monoclinic Ba6Bi2SbBr3 (C2/m, monoclinic) was studied in DFT (PBEsol) (remark: doubtful), where its harmonic mean of the directional hole effective masses equals 0.456 m₀. InGaAlN3 (Pmm2) was studied in TASK, where its harmonic mean of the directional hole effective masses equals 0.840 m₀. cubic Sn6SiO8 (F-43m, cubic) was studied in rVV10 (remark: doubtful), where its harmonic mean of the directional hole effective masses equals 1.567 m₀. monoclinic ordered LiGaS1.5Se0.5 (C2, monoclinic) was studied in r2SCAN+D3(BJ)-ATM, where its harmonic mean of the directional hole effective masses equals 0.605 m₀. Within WC, rhombohedral NaPbSeCl (R3m, rhombohedral) is found to have a harmonic mean of the directional hole effective masses of 0.826 m₀. Within r2SCAN+D3(BJ)-ATM, CsSrCO3F (P-6m2) (remark: doubtful) is found to have a harmonic mean of the directional hole effective masses of 2.153 m₀. monoclinic molybdenum tin lead oxide (Mo2SnPbO8) (P21, monoclinic) was studied in DFT-LDA, where its harmonic mean of the directional hole effective masses equals 2.619 m₀. rhombohedral rubidium lithium arsenide (RbLi2As) (R-3m, rhombohedral) was studied in PBEsol+D3(BJ), where its harmonic mean of the directional hole effective masses equals 0.318 m₀. monoclinic CdIn2Se2Te2 (C2, monoclinic) was studied in HSE06 hybrid DFT, where its harmonic mean of the directional hole effective masses equals 0.272 m₀. Within WC, tetragonal ordered Hg0.5Mg0.5Se0.75Te0.25 (P-4m2, tetragonal) is found to have a harmonic mean of the directional hole effective masses of 0.163 m₀. Within DFT (PBEsol), Ag2CdSiSSe3 (Cm) is found to have a harmonic mean of the directional hole effective masses of 0.660 m₀, an arithmetic mean of the Voigt and Reuss shear moduli of 16.04 GPa, an isotropic Young's modulus in the Voigt–Reuss–Hill (VRH) scheme of 44.11 GPa, a ν_VRH of 0.375 and a polycrystalline longitudinal sound velocity of 3.851 km/s. rhombohedral BaMgS2O8 (R-3, rhombohedral) was studied in r2SCAN+D3(BJ)-ATM, where its harmonic mean of the directional hole effective masses equals 2.867 m₀. trigonal strontium zinc fluoride (SrZn2F6) (P-31m, trigonal) was studied in DFT (PBEsol) (remark: doubtful), where its harmonic mean of the directional hole effective masses equals 4.887 m₀. Within HSE06 hybrid DFT, tetragonal Na2TlPSe4 (I-42m, tetragonal) (remark: doubtful) is found to have a harmonic mean of the directional hole effective masses of 0.706 m₀. Within DFT (PBEsol), Mg2ZnCdTe4 (Pm) is found to have a harmonic mean of the directional hole effective masses of 0.324 m₀, an arithmetic mean of the Voigt and Reuss shear moduli of 13.89 GPa, an isotropic Young's modulus in the Voigt–Reuss–Hill (VRH) scheme of 37.35 GPa, a maximum zone-centre vibrational frequency of the computational cell of 260.0 cm-1, an E_mix (ref. MgCdTe2 and MgZnTe2, both Pmn21) of 3.172 meV atom⁻¹ and a ν_VRH of 0.345. Within DFT-LDA, Sn3GeS8 (C2) (remark: doubtful: it relaxed to a cell whose proportions differ from the given one's by over 8%) is found to have a harmonic mean of the directional hole effective masses of 0.535 m₀, an arithmetic mean of the Voigt and Reuss shear moduli of 13.64 GPa, an isotropic Young's modulus in the Voigt–Reuss–Hill (VRH) scheme of 34.31 GPa, a maximum zone-centre vibrational frequency of the computational cell of 389.8 cm-1, an E_mix (ref. GeS2 and SnS2, both I-42d) of 0.571 meV atom⁻¹ and a ν_VRH of 0.257.